Task: estimate the r²SCAN result for hexagonal Hf3Rh2In3 (space group P-62m) (species: Al, start: crystal).
Answer: energy given off on taking up solid Al 0.68 eV per Al atom and mass that the first step takes up as Al 10.8 %

Q: What does r²SCAN give for tetragonal ZrSiO4 (zirconium silicate) (space group I4_1/amd)?
A: The energy given off on taking up solid Al is 1.31 eV per Al atom and the mass that the first step takes up as Al is 39.3 %.

Q: What does r²SCAN give for tetragonal Pt3Al (space group P4/mbm)?
A: The energy given off on taking up solid Al is 2.26 eV per Al atom and the mass that the first step takes up as Al is 2.2 %.

Q: What does r²SCAN give for Th2Al (space group I4/mcm)?
A: The energy given off on taking up solid Al is 0.74 eV per Al atom and the mass that the first step takes up as Al is 16.5 %.

Task: estimate the r²SCAN result for tetragonal Y4Ga2O (space group I4/mmm) (remark: the crystal is unstable).
Answer: energy given off on taking up solid Al 2.33 eV per Al atom